First-principles data

When an O atom (bonded to 3 In and 1 Ga; 3.91 Å from the defect) at an O vacancy (charge +2; the missing O was bonded to 2 In and 1 Ga; nearest metals Ga at 2.1 Å, In at 2.5 Å, In at 2.5 Å, Ga at 2.6 Å and Ga at 3.3 Å) in amorphous InGaZnO4 (a-InGaZnO4) is calculated with r2SCAN (remark: such values missed their lab check; a learned potential made the glass), the C_Q(¹⁷O) is -1.47 MHz and the quadrupolar asymmetry parameter ηQ is 0.53.